DFT results

According to HSE03, orthorhombic Cu1 K1 S1 [#63] (remark: without LO-TO splitting) has a maximum zone-center phonon frequency (no LO-TO splitting) of 408 cm⁻¹.
According to PET-MAD-S 1.6 (machine-learned potential), CsRbAg2S2 [P4mm] (remark: without LO-TO splitting) has a maximum zone-center phonon frequency (no LO-TO splitting) of 209 cm⁻¹.
At the Hartree-Fock level, orthorhombic F2 Te1 Th1 [#59] (-0.8% [001] uniaxial strain) (remark: without LO-TO splitting) shows a maximum zone-center phonon frequency (no LO-TO splitting) of 389 cm⁻¹.
According to MACE-MPA-0 (machine-learned potential), orthorhombic Al1 Ni2 [#36] (remark: without LO-TO splitting) has a maximum zone-center phonon frequency (no LO-TO splitting) of 344 cm⁻¹.
At the MACE-MPA-0 (machine-learned potential) level, orthorhombic In1 La1 S2 [#51] (remark: without LO-TO splitting) shows a maximum zone-center phonon frequency (no LO-TO splitting) of 202 cm⁻¹.
According to DFT-r2SCAN, rhombohedral ordered AlP0.2Sb0.8 [#160] (4.5 GPa) (remark: without LO-TO splitting) has a maximum zone-center phonon frequency (no LO-TO splitting) of 452 cm⁻¹.
According to DFT-r2SCAN, cubic Au1 Ni2 Pb1 [#225] (remark: without LO-TO splitting) has a maximum zone-center phonon frequency (no LO-TO splitting) of 170 cm⁻¹.
At the vdW-DF-cx level, Cs2LiAlCl6 [Fm-3m] (+2.25% biaxial strain in the (111) plane, other dimensions held) (remark: without LO-TO splitting) shows a maximum zone-center phonon frequency (no LO-TO splitting) of 339 cm⁻¹.
At the DFT-r2SCAN level, monoclinic Bi2 In4 Sr1 [#12] (at the lattice parameters of BaIn4Bi2) (remark: without LO-TO splitting) shows a maximum zone-center phonon frequency (no LO-TO splitting) of 120 cm⁻¹.
At the DFT-PBEsol level, Y8Si5C [I-4] (remark: without LO-TO splitting) shows a maximum zone-center phonon frequency (no LO-TO splitting) of 356 cm⁻¹.
According to DFT-PBEsol, orthorhombic ordered Sr2Si0.5Ge0.5O4 [#22] (under +2.25% shear between [100] and [001]) (remark: without LO-TO splitting) has a maximum zone-center phonon frequency (no LO-TO splitting) of 862 cm⁻¹.
According to rVV10, trigonal ordered Hf0.8Zr0.2S1.8Te0.2 [#156] (+1.5% [11-20] uniaxial strain) (remark: without LO-TO splitting) has a maximum zone-center phonon frequency (no LO-TO splitting) of 325 cm⁻¹.
According to DFT-r2SCAN, tetragonal Al1 K1 S2 [#122] (at the lattice parameters of KAlSe2) (remark: without LO-TO splitting) has a maximum zone-center phonon frequency (no LO-TO splitting) of 393 cm⁻¹.
At the DFT-HSE06 level, monoclinic Mg1 Pb2 Se4 Sn1 [#12] (1 GPa) (remark: without LO-TO splitting) shows a maximum zone-center phonon frequency (no LO-TO splitting) of 200 cm⁻¹.
According to DFT-HSE06, ThTlInF6 [P-6] (+3% biaxial strain in the (0001) plane, other dimensions held) (remark: without LO-TO splitting) has a maximum zone-center phonon frequency (no LO-TO splitting) of 431 cm⁻¹.
At the PBEsol+D4 level, orthorhombic ordered KLi2P0.5Sb0.5 [#25] (remark: without LO-TO splitting) shows a maximum zone-center phonon frequency (no LO-TO splitting) of 455 cm⁻¹.